DFT results

Q: What does DFT-r2SCAN give for CsKBi2O4 (C2, No. 5)?
A: The electron effective mass along [010] is 0.64 m₀, the me* at 19° from a is 0.72 m₀ and the electron effective mass in a direction tilted 19 degrees from the perpendicular to the ab plane is 2.1 m₀.

Task: estimate the DFT-r2SCAN result for MgCoAl5 (P4/mmm, No. 123).
Answer: average QTAIM atomic volume of Mg 5.6 Å³, average QTAIM atomic volume of Co 31.0 Å³ and average QTAIM atomic volume of Al 14.9 Å³

Task: estimate the DFT-r2SCAN result for ScPdAu (I4mm, No. 107).
Answer: elastic tensor component C11 157 GPa, elastic tensor component C12 123 GPa, elastic tensor component C13 106 GPa, elastic tensor component C33 211 GPa, elastic tensor component C44 52.0 GPa and elastic tensor component C66 77.1 GPa

Q: What does DFT-r2SCAN give for Nb4MoS8 (P63/mmc) (remark: metallic, and in good metals electrons carry most of the heat)?
A: The B/G is 1.39, the longitudinal sound velocity is 6.06 km s⁻¹, the transverse elastic wave velocity vt is 3.67 km s⁻¹, the Debye-averaged speed of sound is 4.06 km s⁻¹, the Debye temperature is 458 K and the minimal lattice thermal conductivity (k_min) is 1.1 W/m·K.

Task: estimate the DFT-r2SCAN result for ErYCu2O4 (P-3m1, No. 164).
Answer: electron DOS effective mass 2.1 m₀, Nc at 300 K 7.7e+19 cm^-3, splitting between the lowest and second-lowest conduction bands 0.48 eV, mh* 3.5 m₀, DOS effective mass m*_DOS (holes) 13 m₀ and hole effective density of states (Nv) at 300 K 1.2e+21 cm^-3

Task: estimate the r2SCAN shifted to the HSE06 gap result for Rb2TbNpO6 (Fm-3m, No. 225).
Answer: optical absorption edge at 10 μm⁻¹ (direct transitions only) 3.96 eV, direct optical absorption coefficient α at λ = 589 nm 0.00 per μm and ideal solar cell efficiency for a 0.5 μm thick absorber with direct absorption only 0.6 %

Q: What does DFT-r2SCAN give for Zn2Sn3O8 (C2/m, No. 12)?
A: The formation energy per atom is -1.7 eV/atom.

Q: What does DFT-r2SCAN give for La2Pt3In4 (Pnma, No. 62)?
A: The mean atoms-in-molecules (AIM) charge on La is 1.61 e, the mean atoms-in-molecules (AIM) charge on Pt is -1.51 e and the mean atoms-in-molecules (AIM) charge on In is 0.32 e.

Q: What does r2SCAN+U give for Mn4FeO8 (C2/m, No. 12)?
A: The Vzz(Fe) is 5.85 ×10²¹ V/m² and the asymmetry parameter of the electric field gradient at Fe is 0.41.

Task: estimate the DFT-r2SCAN result for Ba3Rh8B6 (Fmmm).
Answer: average QTAIM atomic volume of Ba 21.1 Å³, average QTAIM atomic volume of Rh 16.7 Å³ and average QTAIM atomic volume of B 8.8 Å³

Task: estimate the DFT-r2SCAN result for CaZr2F11 (Ibam, No. 72).
Answer: Zr 4d electron count per atom (filled states) 1.4, DOS-weighted average of E − EF over occupied Zr 4d states -2.78 eV, F 2p electron count per atom (filled states) 5.5 and DOS-weighted average of E − EF over occupied F 2p states -1.50 eV

Q: What does DFT-r2SCAN give for Ru (Fmm2, No. 42)?
A: The DOS at the Fermi level is 0.73 per eV per atom.

Q: What does DFT-r2SCAN give for TiWCr (I4mm, No. 107)?
A: The bare Drude plasma energy is 5.48 eV, the minimum unscreened plasma energy over polarizations is 3.82 eV, the lowest plasmon energy is 12.23 eV, the total solar absorptance of an opaque surface is 39 %, the T_vis of a 10 nm film is 14 % and the spectral width of the indefinite-permittivity range is 0.00 eV.

Q: What does r2SCAN+rVV10 give for K2BrCl8 (P-1, No. 2)?
A: The formation energy per atom is -0.9 eV/atom.

Task: estimate the DFT-r2SCAN result for MgHf12In3 (P4/mmm).
Answer: spectral reflectance R(λ) at 450 nm 53 %, spectral reflectance R(λ) at 550 nm 58 %, spectral reflectance R(λ) at 633 nm 61 % and spectral reflectance R(λ) at 650 nm 61 %

Q: What does r2SCAN+rVV10 give for Cu3InTe4 (P-4m2, No. 115)?
A: The mean atoms-in-molecules (AIM) charge on Cu is 0.21 e, the mean atoms-in-molecules (AIM) charge on In is 0.77 e and the mean atoms-in-molecules (AIM) charge on Te is -0.35 e.